Formula	Symmetry	Method	DOS within ~0.4 eV of EF [states/eV per atom]
BaSr3Zn4In4	#6	HSE06	0.448